## bismuthinite (bismuth(III) sulfide) (Pnma, no. 62)
a fit to the RPA's screening (on r2SCAN's bands) results
inverse screening length: 1.22 Å⁻¹

## Ni₃Ta₂S₈ (Pbam, no. 55), neutral sulfur vacancy (V_S)
r2SCAN meta-GGA results
change in total cell magnetization due to one vacancy: 0.00 μB

## In₂SrAs₂ (P6₃/mmc, no. 194)
r2SCAN meta-GGA results
mass per unit volume: 5.44 g/cm³
ΔE vs. competing phases: -62 meV atom⁻¹
energy of cohesion: 3.27 eV atom⁻¹

## silver hexafluorotantalate (Fm3̄m, no. 225)
G₀W₀@r2SCAN results
calculated Eg (G0W0): 7.53 eV